First-principles data

monoclinic Mn3Ca2O8 (C2/m), temperature: 300, mass of: Ca, mass: 160.0 / Boltzmann equation in r²SCAN, with Ca's mass set to 160 / mean width of the phonons, as a share of their frequency, at 300 K by the Boltzmann equation in r2SCAN, with one element's mass changed 0.98 % / share of the lattice thermal conductivity that is tunnelling between modes at 300 K by the Boltzmann equation in r2SCAN, with one element's mass changed 2.21 % / share of the heat-carrying phonons' scattering that is by four-phonon collisions at 300 K by the Boltzmann equation in r2SCAN, with one element's mass changed 2.8 % / free path beyond which half of the heat is carried at 300 K by the Boltzmann equation in r2SCAN, with one element's mass changed 80.9 nm
monoclinic ZnAg2SiO4 (Pc), temperature: 300, mass of: Ag, mass: 23.0 / Boltzmann equation in r²SCAN, with Ag's mass set to 23 / mean width of the phonons, as a share of their frequency, at 300 K by the Boltzmann equation in r2SCAN, with one element's mass changed 8.18 %
monoclinic V2Ga4O9 (C2/m), temperature: 300, mass of: V, mass: 10.0 / Boltzmann equation in r²SCAN, with V's mass set to 10 / mean width of the phonons, as a share of their frequency, at 300 K by the Boltzmann equation in r2SCAN, with one element's mass changed 1.24 % / share of the lattice thermal conductivity that is tunnelling between modes at 300 K by the Boltzmann equation in r2SCAN, with one element's mass changed 4.33 % / share of the heat-carrying phonons' scattering that is by four-phonon collisions at 300 K by the Boltzmann equation in r2SCAN, with one element's mass changed 4.5 % / free path beyond which half of the heat is carried at 300 K by the Boltzmann equation in r2SCAN, with one element's mass changed 108.8 nm
kesterite ZnCu2GeTe4, temperature: 300, mass of: Ge, mass: 28.1 / Boltzmann equation in r²SCAN+rVV10, with Ge's mass set to 28.1 / mean width of the phonons, as a share of their frequency, at 300 K by the Boltzmann equation in r2SCAN, with one element's mass changed 1.10 % / share of the lattice thermal conductivity that is tunnelling between modes at 300 K by the Boltzmann equation in r2SCAN, with one element's mass changed 0.85 % / share of the heat-carrying phonons' scattering that is by four-phonon collisions at 300 K by the Boltzmann equation in r2SCAN, with one element's mass changed 16.1 % / free path beyond which half of the heat is carried at 300 K by the Boltzmann equation in r2SCAN, with one element's mass changed 154.5 nm
tetragonal Y2SiS (I41/amd), temperature: 300, mass of: S, mass: 79.0 / Boltzmann equation in r²SCAN, with S's mass set to 79 / mean width of the phonons, as a share of their frequency, at 300 K by the Boltzmann equation in r2SCAN, with one element's mass changed 0.46 % / share of the lattice thermal conductivity that is tunnelling between modes at 300 K by the Boltzmann equation in r2SCAN, with one element's mass changed 1.21 % / share of the heat-carrying phonons' scattering that is by four-phonon collisions at 300 K by the Boltzmann equation in r2SCAN, with one element's mass changed 13.9 % / free path beyond which half of the heat is carried at 300 K by the Boltzmann equation in r2SCAN, with one element's mass changed 69.9 nm
cubic W4SrO12 (Im-3m), temperature: 300, grain: 20, mass of: Sr, mass: 300.0 / Boltzmann equation in r²SCAN+rVV10, with Sr's mass set to 300 / mean width of the phonons, as a share of their frequency, at 300 K by the Boltzmann equation in r2SCAN, with one element's mass changed 1.37 % / share of the lattice thermal conductivity that is tunnelling between modes at 300 K by the Boltzmann equation in r2SCAN, with one element's mass changed 5.31 % / share of the heat-carrying phonons' scattering that is by four-phonon collisions at 300 K by the Boltzmann equation in r2SCAN, with one element's mass changed 7.8 % / free path beyond which half of the heat is carried at 300 K by the Boltzmann equation in r2SCAN, with one element's mass changed 22.3 nm
rhombohedral IrAl6O12 (R-3), temperature: 300, mass of: Al, mass: 114.8 / Boltzmann equation in r²SCAN, with Al's mass set to 114.8 / mean width of the phonons, as a share of their frequency, at 300 K by the Boltzmann equation in r2SCAN, with one element's mass changed 2.29 % / share of the lattice thermal conductivity that is tunnelling between modes at 300 K by the Boltzmann equation in r2SCAN, with one element's mass changed 8.26 % / share of the heat-carrying phonons' scattering that is by four-phonon collisions at 300 K by the Boltzmann equation in r2SCAN, with one element's mass changed 4.8 % / free path beyond which half of the heat is carried at 300 K by the Boltzmann equation in r2SCAN, with one element's mass changed 54.5 nm
trigonal VMg2O3 (P-3m1), temperature: 300, mass of: O, mass: 21.9 / Boltzmann equation in r²SCAN, with O's mass set to 21.9 / mean width of the phonons, as a share of their frequency, at 300 K by the Boltzmann equation in r2SCAN, with one element's mass changed 0.45 % / share of the lattice thermal conductivity that is tunnelling between modes at 300 K by the Boltzmann equation in r2SCAN, with one element's mass changed 0.83 % / share of the heat-carrying phonons' scattering that is by four-phonon collisions at 300 K by the Boltzmann equation in r2SCAN, with one element's mass changed 11.2 % / free path beyond which half of the heat is carried at 300 K by the Boltzmann equation in r2SCAN, with one element's mass changed 27.6 nm
tetragonal ordered CuTe0.5S0.5 (P-4m2), temperature: 300, mass of: Te, mass: 32.1 / Boltzmann equation in r²SCAN+rVV10, with Te's mass set to 32.1 / mean width of the phonons, as a share of their frequency, at 300 K by the Boltzmann equation in r2SCAN, with one element's mass changed 2.43 % / share of the lattice thermal conductivity that is tunnelling between modes at 300 K by the Boltzmann equation in r2SCAN, with one element's mass changed 0.91 % / share of the heat-carrying phonons' scattering that is by four-phonon collisions at 300 K by the Boltzmann equation in r2SCAN, with one element's mass changed 21.9 % / free path beyond which half of the heat is carried at 300 K by the Boltzmann equation in r2SCAN, with one element's mass changed 76.9 nm
Zn2Al4Si5O18 (Cccm), temperature: 300, mass of: Zn, mass: 24.3 / Boltzmann equation in r²SCAN, with Zn's mass set to 24.3 / mean width of the phonons, as a share of their frequency, at 300 K by the Boltzmann equation in r2SCAN, with one element's mass changed 2.06 % / share of the lattice thermal conductivity that is tunnelling between modes at 300 K by the Boltzmann equation in r2SCAN, with one element's mass changed 20.31 % / share of the heat-carrying phonons' scattering that is by four-phonon collisions at 300 K by the Boltzmann equation in r2SCAN, with one element's mass changed 11.0 % / free path beyond which half of the heat is carried at 300 K by the Boltzmann equation in r2SCAN, with one element's mass changed 42.3 nm
Mg2GaCr3S8 (R-3m), temperature: 300, mass of: Ga, mass: 27.0 / Boltzmann equation in r²SCAN, with Ga's mass set to 27 / mean width of the phonons, as a share of their frequency, at 300 K by the Boltzmann equation in r2SCAN, with one element's mass changed 0.77 % / share of the lattice thermal conductivity that is tunnelling between modes at 300 K by the Boltzmann equation in r2SCAN, with one element's mass changed 2.20 % / share of the heat-carrying phonons' scattering that is by four-phonon collisions at 300 K by the Boltzmann equation in r2SCAN, with one element's mass changed 4.3 % / free path beyond which half of the heat is carried at 300 K by the Boltzmann equation in r2SCAN, with one element's mass changed 131.1 nm
triclinic AgGe2Te3 (P-1), temperature: 300, mass of: Ag, mass: 23.0 / Boltzmann equation in r²SCAN+rVV10, with Ag's mass set to 23 / mean width of the phonons, as a share of their frequency, at 300 K by the Boltzmann equation in r2SCAN, with one element's mass changed 19.18 %
rhombohedral CuY2Se (R-3m), temperature: 300, mass of: Cu, mass: 197.0 / Boltzmann equation in r²SCAN+rVV10, with Cu's mass set to 197 / mean width of the phonons, as a share of their frequency, at 300 K by the Boltzmann equation in r2SCAN, with one element's mass changed 1.96 % / share of the lattice thermal conductivity that is tunnelling between modes at 300 K by the Boltzmann equation in r2SCAN, with one element's mass changed 2.51 % / share of the heat-carrying phonons' scattering that is by four-phonon collisions at 300 K by the Boltzmann equation in r2SCAN, with one element's mass changed 8.2 % / free path beyond which half of the heat is carried at 300 K by the Boltzmann equation in r2SCAN, with one element's mass changed 33.1 nm
orthorhombic CoLiSbO4 (Imma), temperature: 300, mass of: Sb, mass: 58.9 / Boltzmann equation in r²SCAN, with Sb's mass set to 58.9 / mean width of the phonons, as a share of their frequency, at 300 K by the Boltzmann equation in r2SCAN, with one element's mass changed 1.33 % / share of the lattice thermal conductivity that is tunnelling between modes at 300 K by the Boltzmann equation in r2SCAN, with one element's mass changed 3.91 % / share of the heat-carrying phonons' scattering that is by four-phonon collisions at 300 K by the Boltzmann equation in r2SCAN, with one element's mass changed 4.1 % / free path beyond which half of the heat is carried at 300 K by the Boltzmann equation in r2SCAN, with one element's mass changed 45.2 nm
trigonal VCa2O3 (P-3m1), temperature: 300, mass of: V, mass: 200.0 / Boltzmann equation in r²SCAN, with V's mass set to 200 / mean width of the phonons, as a share of their frequency, at 300 K by the Boltzmann equation in r2SCAN, with one element's mass changed 1.05 % / share of the lattice thermal conductivity that is tunnelling between modes at 300 K by the Boltzmann equation in r2SCAN, with one element's mass changed 1.04 % / share of the heat-carrying phonons' scattering that is by four-phonon collisions at 300 K by the Boltzmann equation in r2SCAN, with one element's mass changed 7.5 % / free path beyond which half of the heat is carried at 300 K by the Boltzmann equation in r2SCAN, with one element's mass changed 41.9 nm
orthorhombic Nb3SiN (Cmcm), temperature: 300, grain: 20, mass of: Si, mass: 92.9 / Boltzmann equation in r²SCAN, with Si's mass set to 92.9 / mean width of the phonons, as a share of their frequency, at 300 K by the Boltzmann equation in r2SCAN, with one element's mass changed 0.41 % / share of the lattice thermal conductivity that is tunnelling between modes at 300 K by the Boltzmann equation in r2SCAN, with one element's mass changed 0.59 % / share of the heat-carrying phonons' scattering that is by four-phonon collisions at 300 K by the Boltzmann equation in r2SCAN, with one element's mass changed 4.7 % / free path beyond which half of the heat is carried at 300 K by the Boltzmann equation in r2SCAN, with one element's mass changed 39.0 nm
rhombohedral CrSiS3 (R-3), temperature: 300, mass of: Si, mass: 72.6 / Boltzmann equation in r²SCAN+rVV10, with Si's mass set to 72.6 / mean width of the phonons, as a share of their frequency, at 300 K by the Boltzmann equation in r2SCAN, with one element's mass changed 0.50 % / share of the lattice thermal conductivity that is tunnelling between modes at 300 K by the Boltzmann equation in r2SCAN, with one element's mass changed 0.00 % / share of the heat-carrying phonons' scattering that is by four-phonon collisions at 300 K by the Boltzmann equation in r2SCAN, with one element's mass changed 3.0 % / free path beyond which half of the heat is carried at 300 K by the Boltzmann equation in r2SCAN, with one element's mass changed 159.4 nm
cubic GdLa3O (Pm-3m), temperature: 300, mass of: O, mass: 64.0 / Boltzmann equation in r²SCAN, with O's mass set to 64 / mean width of the phonons, as a share of their frequency, at 300 K by the Boltzmann equation in r2SCAN, with one element's mass changed 1.40 % / share of the lattice thermal conductivity that is tunnelling between modes at 300 K by the Boltzmann equation in r2SCAN, with one element's mass changed 2.00 % / share of the heat-carrying phonons' scattering that is by four-phonon collisions at 300 K by the Boltzmann equation in r2SCAN, with one element's mass changed 10.0 % / free path beyond which half of the heat is carried at 300 K by the Boltzmann equation in r2SCAN, with one element's mass changed 21.0 nm
tetragonal Sn2ZnHgAs4 (I-4), temperature: 300, mass of: Hg, mass: 112.4 / Boltzmann equation in r²SCAN+rVV10, with Hg's mass set to 112.4 / mean width of the phonons, as a share of their frequency, at 300 K by the Boltzmann equation in r2SCAN, with one element's mass changed 1.80 % / share of the lattice thermal conductivity that is tunnelling between modes at 300 K by the Boltzmann equation in r2SCAN, with one element's mass changed 1.83 % / share of the heat-carrying phonons' scattering that is by four-phonon collisions at 300 K by the Boltzmann equation in r2SCAN, with one element's mass changed 23.6 % / free path beyond which half of the heat is carried at 300 K by the Boltzmann equation in r2SCAN, with one element's mass changed 175.5 nm
orthorhombic GaLa2Te (Cmcm), temperature: 300, mass of: Te, mass: 64.0 / Boltzmann equation in r²SCAN+rVV10, with Te's mass set to 64 / mean width of the phonons, as a share of their frequency, at 300 K by the Boltzmann equation in r2SCAN, with one element's mass changed 1.61 % / share of the lattice thermal conductivity that is tunnelling between modes at 300 K by the Boltzmann equation in r2SCAN, with one element's mass changed 2.21 % / share of the heat-carrying phonons' scattering that is by four-phonon collisions at 300 K by the Boltzmann equation in r2SCAN, with one element's mass changed 9.7 % / free path beyond which half of the heat is carried at 300 K by the Boltzmann equation in r2SCAN, with one element's mass changed 34.4 nm
tetragonal PbBe2SiAs4 (I-4), temperature: 300, mass of: Pb, mass: 118.7 / Boltzmann equation in r²SCAN, with Pb's mass set to 118.7 / mean width of the phonons, as a share of their frequency, at 300 K by the Boltzmann equation in r2SCAN, with one element's mass changed 0.43 % / share of the lattice thermal conductivity that is tunnelling between modes at 300 K by the Boltzmann equation in r2SCAN, with one element's mass changed 0.23 % / share of the heat-carrying phonons' scattering that is by four-phonon collisions at 300 K by the Boltzmann equation in r2SCAN, with one element's mass changed 6.9 % / free path beyond which half of the heat is carried at 300 K by the Boltzmann equation in r2SCAN, with one element's mass changed 289.5 nm
rhombohedral Sc2GeTe (R-3m), temperature: 300, mass of: Te, mass: 18.0 / Boltzmann equation in r²SCAN, with Te's mass set to 18 / mean width of the phonons, as a share of their frequency, at 300 K by the Boltzmann equation in r2SCAN, with one element's mass changed 0.64 % / share of the lattice thermal conductivity that is tunnelling between modes at 300 K by the Boltzmann equation in r2SCAN, with one element's mass changed 0.73 % / share of the heat-carrying phonons' scattering that is by four-phonon collisions at 300 K by the Boltzmann equation in r2SCAN, with one element's mass changed 8.8 % / free path beyond which half of the heat is carried at 300 K by the Boltzmann equation in r2SCAN, with one element's mass changed 32.5 nm
tetragonal Cu2AgAsTe4 (I-42m), temperature: 300, mass of: As, mass: 27.0 / Boltzmann equation in r²SCAN+rVV10, with As's mass set to 27 / mean width of the phonons, as a share of their frequency, at 300 K by the Boltzmann equation in r2SCAN, with one element's mass changed 2.31 % / share of the heat-carrying phonons' scattering that is by four-phonon collisions at 300 K by the Boltzmann equation in r2SCAN, with one element's mass changed 22.8 % / free path beyond which half of the heat is carried at 300 K by the Boltzmann equation in r2SCAN, with one element's mass changed 35.5 nm
CuHg2InS4 (I-4), temperature: 300, mass of: Hg, mass: 65.4 / Boltzmann equation in r²SCAN, with Hg's mass set to 65.4 / mean width of the phonons, as a share of their frequency, at 300 K by the Boltzmann equation in r2SCAN, with one element's mass changed 3.81 % / share of the lattice thermal conductivity that is tunnelling between modes at 300 K by the Boltzmann equation in r2SCAN, with one element's mass changed 6.80 % / share of the heat-carrying phonons' scattering that is by four-phonon collisions at 300 K by the Boltzmann equation in r2SCAN, with one element's mass changed 40.3 % / free path beyond which half of the heat is carried at 300 K by the Boltzmann equation in r2SCAN, with one element's mass changed 50.7 nm
tetragonal V8O (P42/mnm), temperature: 300, mass of: O, mass: 157.0 / Boltzmann equation in r²SCAN, with O's mass set to 157 / mean width of the phonons, as a share of their frequency, at 300 K by the Boltzmann equation in r2SCAN, with one element's mass changed 0.38 % / share of the lattice thermal conductivity that is tunnelling between modes at 300 K by the Boltzmann equation in r2SCAN, with one element's mass changed 1.25 % / share of the heat-carrying phonons' scattering that is by four-phonon collisions at 300 K by the Boltzmann equation in r2SCAN, with one element's mass changed 4.8 % / free path beyond which half of the heat is carried at 300 K by the Boltzmann equation in r2SCAN, with one element's mass changed 35.8 nm
Y3InTe2 (Immm), temperature: 300, mass of: In, mass: 27.0 / Boltzmann equation in r²SCAN+rVV10, with In's mass set to 27 / mean width of the phonons, as a share of their frequency, at 300 K by the Boltzmann equation in r2SCAN, with one element's mass changed 0.62 % / share of the lattice thermal conductivity that is tunnelling between modes at 300 K by the Boltzmann equation in r2SCAN, with one element's mass changed 1.29 % / share of the heat-carrying phonons' scattering that is by four-phonon collisions at 300 K by the Boltzmann equation in r2SCAN, with one element's mass changed 12.5 % / free path beyond which half of the heat is carried at 300 K by the Boltzmann equation in r2SCAN, with one element's mass changed 40.4 nm
orthorhombic Ga2Ca2O5 (Pbca), temperature: 300, mass of: Ca, mass: 87.6 / Boltzmann equation in r²SCAN, with Ca's mass set to 87.6 / mean width of the phonons, as a share of their frequency, at 300 K by the Boltzmann equation in r2SCAN, with one element's mass changed 3.22 % / share of the lattice thermal conductivity that is tunnelling between modes at 300 K by the Boltzmann equation in r2SCAN, with one element's mass changed 27.84 % / share of the heat-carrying phonons' scattering that is by four-phonon collisions at 300 K by the Boltzmann equation in r2SCAN, with one element's mass changed 11.9 % / free path beyond which half of the heat is carried at 300 K by the Boltzmann equation in r2SCAN, with one element's mass changed 34.5 nm
AgMn4Se8 (F-43m), temperature: 300, mass of: Ag, mass: 24.0 / Boltzmann equation in r²SCAN, with Ag's mass set to 24 / mean width of the phonons, as a share of their frequency, at 300 K by the Boltzmann equation in r2SCAN, with one element's mass changed 1.36 % / share of the lattice thermal conductivity that is tunnelling between modes at 300 K by the Boltzmann equation in r2SCAN, with one element's mass changed 3.95 % / share of the heat-carrying phonons' scattering that is by four-phonon collisions at 300 K by the Boltzmann equation in r2SCAN, with one element's mass changed 7.0 % / free path beyond which half of the heat is carried at 300 K by the Boltzmann equation in r2SCAN, with one element's mass changed 42.4 nm
LiCl (P63mc), temperature: 300, grain: 20, mass of: Li, mass: 35.5 / Boltzmann equation in r²SCAN, with Li's mass set to 35.5 / mean width of the phonons, as a share of their frequency, at 300 K by the Boltzmann equation in r2SCAN, with one element's mass changed 2.75 %
triclinic CaAs2P (P-1), temperature: 300, mass of: P, mass: 74.9 / Boltzmann equation in r²SCAN+rVV10, with P's mass set to 74.9 / mean width of the phonons, as a share of their frequency, at 300 K by the Boltzmann equation in r2SCAN, with one element's mass changed 1.53 % / share of the lattice thermal conductivity that is tunnelling between modes at 300 K by the Boltzmann equation in r2SCAN, with one element's mass changed 3.02 % / share of the heat-carrying phonons' scattering that is by four-phonon collisions at 300 K by the Boltzmann equation in r2SCAN, with one element's mass changed 7.9 % / free path beyond which half of the heat is carried at 300 K by the Boltzmann equation in r2SCAN, with one element's mass changed 19.3 nm
tetragonal ZnSb2 (I4122), temperature: 300, mass of: Zn, mass: 112.4 / Boltzmann equation in r²SCAN+rVV10, with Zn's mass set to 112.4 / mean width of the phonons, as a share of their frequency, at 300 K by the Boltzmann equation in r2SCAN, with one element's mass changed 3.70 % / share of the lattice thermal conductivity that is tunnelling between modes at 300 K by the Boltzmann equation in r2SCAN, with one element's mass changed 4.79 % / share of the heat-carrying phonons' scattering that is by four-phonon collisions at 300 K by the Boltzmann equation in r2SCAN, with one element's mass changed 10.4 % / free path beyond which half of the heat is carried at 300 K by the Boltzmann equation in r2SCAN, with one element's mass changed 43.8 nm
hexagonal Ni2Gd2Cl (P-6m2), temperature: 300, mass of: Cl, mass: 1.0 / Boltzmann equation in r²SCAN+rVV10, with Cl's mass set to 1 / mean width of the phonons, as a share of their frequency, at 300 K by the Boltzmann equation in r2SCAN, with one element's mass changed 2.85 % / share of the lattice thermal conductivity that is tunnelling between modes at 300 K by the Boltzmann equation in r2SCAN, with one element's mass changed 2.29 % / share of the heat-carrying phonons' scattering that is by four-phonon collisions at 300 K by the Boltzmann equation in r2SCAN, with one element's mass changed 7.4 % / free path beyond which half of the heat is carried at 300 K by the Boltzmann equation in r2SCAN, with one element's mass changed 13.7 nm